First-principles data

Q: What does LDA (VWN) give for Mn3Rh3Sn2 (P4mm)?
A: The net moment is 1.04 μB per atom.

Task: estimate the LDA (VWN) result for GaS (P63mc) (remark: doubtful: it includes the strain energy of another functional's geometry).
Answer: energy relative to the P-6m2 structure 0.06 meV/atom